Calculated properties

HISS run on FeS (P4/nmm), -1% uniaxial strain along [100] finished: N(E) within ~0.2 eV of EF = 0.302 states/eV per atom, average band velocity magnitude at EF = 4.792 10⁵ m/s